r2SCAN+SOC gives TiWCN [No. 109] a mean atomic volume of 10 A^3/atom. PBEsol predicts that K$_2$TlVSe$_4$ [No. 121] has a mean atomic volume of 29 A^3/atom. PBEsol gives Mg$_2$Os$_2$P [No. 127] a lowest optical phonon frequency at Γ (imaginary shown as negative) of 36.64 cm⁻¹. r2SCAN predicts that ZrSiC$_2$ [No. 8] has an electron effective mass m* of 0.52 m_e. PBEsol predicts that Al$_2$BAs$_2$Sb [No. 44] (remark: doubtful) has an electron effective mass m* of 0.33 m_e. r2SCAN gives L12 Ni$_3$Al (+2.4% biaxial strain in the (110) plane) a lowest optical phonon frequency at Γ (imaginary shown as negative) of 201.0 cm⁻¹. GW (G0W0@PBEsol) gives 1T-TaS$_2$ (+2.4% biaxial strain in the (0001) plane) a computed VBM–CBM gap of 0.0 eV. r2SCAN+D3(BJ) gives Mg$_2$Ga$_2$S$_2$Se$_3$ [No. 164] an electron effective mass m* of 0.17 m_e.